First-principles data

Q: What does GGA-PBEsol give for a neutral Ru vacancy (next to 4 Pt and 8 Ru) in Ru3Pt5 (C2/m) (24-atom cell)?
A: The mean density of states in a window of roughly ±0.4 eV centred on E_F is 1.149 states/eV per atom.

Q: What does WC give for AuAg12In3 (Pmmm, #47)?
A: The mean density of states in a window of roughly ±0.4 eV centred on E_F is 0.298 states/eV per atom.